N3≡Ga• dangling bond near the Si3N4/GaN polar-face interfaces, 0.6 Å into the GaN from interface 1, the Ga face, (0001), of GaN against Si3N4, total charge 0, reaction: among the atoms of Ga-H + HF, a step that breaks Ga-H, Ga-F, Si-F and N-H and forms Ga-F and H-H | RPBE (remark: one path at one site in one model; not checked against measurements) | initial-state energy E_IS referenced to the isolated neutral passivated dangling bond and HF(g) 0.07 eV | E_final − [E(isolated neutral passivated site) + E(HF, gas)] 0.42 eV | reaction energy from isolated reactants to isolated products -0.70 eV
an isolated pair of neutral H and Nb atoms, lowest electronic state found, spin-unrestricted | scalar-relativistic r²SCAN | mean-square total spin ⟨S²⟩ at a distance of 0.25 Å 12 | mean-square total spin ⟨S²⟩ at a distance of 0.3 Å 12 | mean-square total spin ⟨S²⟩ at a distance of 0.35 Å 12 | mean-square total spin ⟨S²⟩ at a distance of 0.4 Å 6.01 | mean-square total spin ⟨S²⟩ at a distance of 0.45 Å 6.01 | mean-square total spin ⟨S²⟩ at a distance of 0.5 Å 6.00
tricarbonyl(2,3-dimethylbutadiene)ruthenium adsorbed on Mo(110), with half a layer of O in threefold hollows (2×1), coverage 0.89 per nm², intact | rev-vdW-DF2 (remark: at best metastable, as a reacted form is lower in r2SCAN+rVV10) | shortest C-Mo bond length between adsorbate and surface 2.17 Å
CN adsorbed on Si-terminated tetragonal WSi2(112), surface cell area 1.24 nm² | RPBE//rev-vdW-DF2 (remark: not checked against measurements; the surface itself rearranges) | E_f/adsorbate (mean) at 4.8 per nm², gas references CH4, NH3 and H2 2.82 eV | E_f/adsorbate (mean) at 9.6 per nm², gas references CH4, NH3 and H2 3.22 eV
slab model of the monoclinic ZrO2 (001) surface (P21/c, free-standing, 6 cation layers), adsorbate density 4 H2O/27 Å² on each face | one-shot HSE06 on r²SCAN+rVV10 orbitals and geometries (remark: the same calculation in r2SCAN+rVV10 missed its lab check) | γ_surf (mean of both faces, relative to the crystal and free H2O at 0 K) -0.67 J/m2 | [E(slab + n H2O) − E(bare slab) − n E(H2O)]/n -0.899 eV
gaseous [In(NCO)3]2 | PBE0-D3(BJ) | shortest centre–ligand In–N bond length 2.006 Å | maximum In-N distance between the central atom and its ligands 2.191 Å | IAO charge on the central In 1.32 e | net Bader charge on the In center 1.87 e | distance between the two central atoms 3.361 Å
[Sn(C6H5N3)(OH)(H2O)2]+ in aqueous media, distorted seesaw, singlet, ligand bound by 1 ring N, protonated at ring N; ligand, in any protonation state: benzotriazole | ωB97M-V/SMD//B3LYP-D4 with no outer waters | intrinsic atomic orbital (IAO) charge of the Sn atom 1.14 e | intrinsic atomic orbital charge on the benzotriazole ligand 0.23 e | mean IAO partial charge on the H₂O ligands 0.11 e | hydroxide ligand IAO charge -0.60 e | most positive IAO partial charge among the hydrogen atoms 0.433 e
cleavage of the Y–O bond by HCl in water for the YF2(H2O)-OY(OH)2(H2O) cluster model of Y2O3, pathway with the new ligand coordinating to the metal first, 3 additional explicit waters, preformed etchant complex at 1 mol/L | LC-ωPBE-D3(BJ)/SMD//B3LYP-D4 (remark: this method missed its lab check; in ωB97M-V/SMD it lies below a neighboring minimum, so is no barrier from that side; includes the metal's uptake of water; the metal may hold too few waters; forms with a further bridge, which can be much lower, were left out) | Gibbs free energy of TS2 (Y–O bond cleavage) relative to the separated reactants at 25 °C -104.1 kJ mol⁻¹
(100) surface of polar orthorhombic (Pmn21) HfO2, bare, lowest termination found | r²SCAN+rVV10 (remark: not checked against measurements) | surface energy 2.21 J/m²
clean NiSi(010) slab (Miller indices referred to the Pnma cell with b shortest), surface Si atom (bonded to 4 Ni and Si, and to Cl of the adsorbate; level with the adsorbate-free surface's top heavy atom) beside intact adsorbed WOCl4, θ = 0.89 nm⁻² | r²SCAN+rVV10 (remark: the thin slab distorts; the surface is metastable, as it has a lower form; at best metastable, as a reacted form is lower) | shortest Si–Ni bond length 2.26 Å | maximum bond distance r_max(Si–Ni) 2.39 Å | d(Si–Si) 2.47 Å | interatomic distance of the Si-Cl bond (substrate to adsorbate) 2.22 Å
clean α-Al2O3(0001) surface, Cl atom (bonded to Hf) of intact adsorbed HfCl4, θ = 0.73 nm⁻² | HSE06 ΔSCF on r²SCAN+rVV10 geometries (remark: its lab check passed, but had no case like this; at best metastable, as a reacted form is lower) | Cl 2p3/2 XPS binding energy referred to the vacuum level of the surface before adsorption and calibrated to a single measured peak 203.31 eV
W_2 on clean Si(100)-p(2×2) with buckled dimers, no chemical reaction with the support | PBEsol (remark: the same calculation in r2SCAN+rVV10 missed its lab check; may include a change of the surface itself; an atom lies within the surface; rests on an intact structure that is metastable against reacting with the surface) | energy of the heaped or upright form less the flat-lying form 1.36 eV
electron-induced loss of a singly charged hydrogen cation from gas-phase MnH(CO) leaving neutral Mn(CO) and 2 free electrons | B2GP-PLYP-D3(BJ)//ωB97X-D3(BJ) (remark: not checked against measurements; spin-contaminated; a ligand is only loosely held, with no true bond) | 0 K thermochemical threshold energy 15.45 eV
amorphous In-Ga-Zn oxide (In:Ga:Zn = 1:1:2), Ga atom (bonded to 4 O; 3.28 Å from the defect) at interstitial H (charge -1; as a hydroxyl; nearest metals Ga at 2.4 Å, In at 2.6 Å, Zn at 2.9 Å, Ga at 3.1 Å and Ga at 3.3 Å) | r2SCAN (remark: such values missed their lab check; a learned potential made the glass; metals trap two of the electrons, and in HSE06 such forms are almost never as stable as charge +1; includes a lasting rearrangement of the glass) | ⁷¹Ga NMR quadrupolar coupling parameter C_Q -12.9 MHz | EFG tensor asymmetry 0.45
Al3V (I4/mmm, tetragonal), N_i, Al3Ti-type structure | RPBE + defect scattering theory (remark: not checked against measurements; only the initial slope, as a whole at.% may add far less; may not be converged with the cell's size) | orientationally averaged specific residual resistivity (dilute limit) 358 μΩ cm per at.%
free pair of neutral copper and niobium atoms, lowest electronic state identified | scalar-relativistic r²SCAN | highest occupied molecular orbital (HOMO) energy at r = 0.3 Å -4.23 eV | highest occupied molecular orbital (HOMO) energy at r = 0.35 Å -3.02 eV | highest occupied molecular orbital (HOMO) energy at r = 0.4 Å -2.64 eV | highest occupied molecular orbital (HOMO) energy at r = 0.45 Å -3.79 eV | highest occupied molecular orbital (HOMO) energy at r = 0.5 Å -4.20 eV | highest occupied molecular orbital (HOMO) energy at r = 0.6 Å -4.44 eV
diamond-cubic Ge (Fd-3m), N on Ge's site, at the measured lattice, charge +1 | r2SCAN (remark: such values missed their lab check; one k-point can split like atoms by about 0.3 eV) | initial-state Ge 2p core-level binding-energy shift relative to the perfect crystal, averaged over 4 atoms 2.1 Å from the defect center 1.04 eV | initial-state Ge 2p core-level binding-energy shift relative to the perfect crystal, averaged over 11 atoms 3.9 Å from the defect center 0.26 eV
amorphous InGaZnO4 (cooled at 3 K/ps), O atom (bonded to 1 Ga and 3 Zn at 1.81 to 2.09 Å), defect-free, quenched sample 2 | r2SCAN (remark: such values missed their lab check; a learned potential made the glass; the sign means little, as η is near 1) | C_Q(¹⁷O) -3.18 MHz | EFG tensor asymmetry 0.99
CuAl (C2/m), (110) surface, outer planes as cut: Al/Cu/Al/Al at depths of 0.0/0.4/0.8/1.3 Å, axes: 12.1 × 4.1 × 6.9 Å | RPBE//rev-vdW-DF2 (remark: not checked against measurements; the surface reconstructs far from this termination) | γ_surf (at mid-range chemical potentials) 1.30 J/m2
amorphous SiO2 network averaging 1/6 OH group per Si atom (model stoichiometry Si36O75H6), reaction Si-OH + HF → Si-F + H2O of one molecule with one Si-OH bond, at a representative 1.61 Å Si–O bond, with the attacked Si coordinated by 4 O, and the leaving O by 1 H and 1 Si at 127° to that bond | transition-state theory on r²SCAN+rVV10 (remark: not checked against measurements; the glass is a bond-switching model; the highest of 2 saddles; no tunnelling or back reaction) | log10(A/s⁻¹) at 25 °C (ZPE term included in A) 12.7 | intrinsic rate constant at 400 °C with the molecule in place at the bond (log10 of the value in s⁻¹) 3.6 | log10 of the reaction rate per bond in s⁻¹ at 400 °C, in equilibrium with the gas at 1 bar 0.8 | log10(A/s⁻¹) at 400 °C (ZPE term included in A) 12.1 | intrinsic rate constant at 900 °C with the molecule in place at the bond (log10 of the value in s⁻¹) 7.0 | log10 of the reaction rate per bond in s⁻¹ at 900 °C, in equilibrium with the gas at 1 bar 2.8
the gas-phase reaction SiF3(OEt) → SiF3(OH) + C2H4 | r²SCAN-D4//PBE0-D3(BJ) (remark: not checked against measurements) | enthalpy of reaction at 298 K 63.1 kJ mol⁻¹
gas-phase DEA reaction SnBrI2 + e⁻ → SnBrI + I⁻ | PBE0-D3(BJ)//ωB97X-D3(BJ) (remark: not checked against measurements) | 0 K thermochemical threshold energy -1.89 eV
layer of (100)-oriented o-HfO2 with an amorphous SiO2 underlayer, O atom (bonded to 1 Si at 1.64 Å and 2 Hf at 2.16 to 2.17 Å; 0.1 Å into the amorphous SiO2 from the interface) in a stack | PBEsol ΔSCF on HSE06 geometries (remark: atoms' shifts narrowly missed their lab check; one small model of the interface; includes this model's interface dipole) | ΔBE(O 1s) vs. the o-HfO2 interior mean 0.46 eV | initial-state part of the O 1s shift (relative to the mean line inside the orthorhombic HfO2) -0.21 eV | final-state (screening) part of the O 1s shift (relative to the mean line inside the orthorhombic HfO2) 0.67 eV
Ga2O3 in the amorphous state, Ga atom (neighbours O at 1.90, 1.90, 1.92, 1.99 and 2.00 Å; nearest metal Ga at 2.84 Å; 3.65 Å from the defect) at an O vacancy (charge +1; the missing O was bonded to 3 Ga; nearest metals Ga at 1.7 Å, Ga at 2.1 Å, Ga at 2.4 Å, Ga at 2.6 Å and Ga at 3.3 Å) | LAK on r²SCAN geometries (remark: not checked against measurements; a learned potential made the glass; the isotropic part lacks core polarization; this form is never the stable one in HSE06) | ⁶⁹Ga isotropic hyperfine coupling constant 33.6 MHz | principal hyperfine parameter A_ii(⁶⁹Ga), smallest by absolute value 31.9 MHz | ⁶⁹Ga hyperfine principal value (intermediate in magnitude) 32.2 MHz | ⁶⁹Ga hyperfine tensor eigenvalue of greatest magnitude 36.8 MHz
bulk ZrF4 (C2/c), etch reaction ZrF4(s) + 3 Hhfac(g) → ZrF(hfac)3(g) + 3 HF(g) | RPBE//r²SCAN+rVV10 (remark: only r2SCAN+rVV10 has a lab check's verdict) | overall reaction energy, normalized per atom removed 1.27 eV
amorphous Si3N4 with 4.3 NH2 and 4.3 NH per nm², etch step (*N)3Si(NH2) + HF(g) + HF(g) → (*N)2SiF(NH2) + *NH + HF(g) (HF breaking the Si-N back bond, with a second HF as the proton's relay), at a site where one Si atom starts bonded to N at 1.73, N at 1.73, N at 1.79, N at 1.79 Å, 1.16 nm² cell | transition-state theory on ωB97M-V//r²SCAN+rVV10 (remark: r2SCAN+rVV10 missed its lab check on barriers; a higher saddle may lie on the way; its edge-sharing tetrahedra may be unusually reactive; one patch of a glass that a learned potential made; one site of one small amorphous model; the saddle may be that of another motion; the surface is metastable, as it has a lower form) | log10(k/s⁻¹) from the adsorbed state at 25 °C 0.1 | log10(k/s⁻¹) from the adsorbed state at 250 °C 5.4 | log10(k/s⁻¹) from the adsorbed state at 600 °C 8.3
gas-phase reaction NiI2 + SiH4 → NiHI + SiH3I | CCSD(T)//PBE0-D3(BJ) (remark: not checked against measurements; the saddle lies below the separated products; the program warned about an electronic state; a large T1 diagnostic; oxidative addition wasn't searched) | one-step activation enthalpy at 298 K relative to the separated reactants 63.4 kJ mol⁻¹
the reaction Ti(CH2)(CH3)Cp2* → Ti(CH3)Cp2* + CH2* on Al-terminated Al3Ti(110) | harmonic transition-state theory on rev-vdW-DF2 (remark: this method missed its lab check on barriers; no saddle was found on the path) | base-10 logarithm of the forward reaction rate constant in s⁻¹ at 200 °C 8.9 | base-10 logarithm of the forward reaction rate constant in s⁻¹ at 300 °C 10.0 | base-10 logarithm of the forward reaction rate constant in s⁻¹ at 400 °C 10.9 | log10 of the backward rate constant in site⁻¹ s⁻¹ at 300 °C and unit coverages 9.5
the gas-phase dissociative ionization e⁻ + TiCl4(NCMe) → TiCl4⁺ + MeCN + 2 e⁻, NCMe: acetonitrile | ωB97M-V//ωB97X-D3(BJ) (remark: not checked against measurements) | 0 K thermochemical threshold energy 11.69 eV
formation of Mo(NH)F3* and F* from Mo(NH)F4* on the Mo/N-terminated β-Mo2N(001) slab | rev-vdW-DF2 (remark: this method puts whole depositions too far uphill) | reaction energy with each species adsorbed separately -0.39 eV
bare Ru(0001), surface Ru atom (bonded to H and 9 Ru, and to As of the adsorbate; 0.1 Å above the adsorbate-free surface's top heavy atom; one of 3 alike) beside reacted AsH3 (split into As (on Ru) and 3 × H (on Ru)), coverage 0.99 per nm² | r²SCAN on r²SCAN+rVV10 geometries (remark: other products may be lower) | net Bader charge of the ruthenium atom in the ground state 0.00 e | Bader charge of Ru with the core hole (hole charge included) -0.30 e
one nickel atom on an unsupported hexagonal BN monolayer with a 21.8° tilt boundary of five- and seven-membered rings, with N-N bonds, adsorbed from above | r²SCAN+rVV10 (remark: this method missed its lab check) | h above the central plane of the sheet 1.78 Å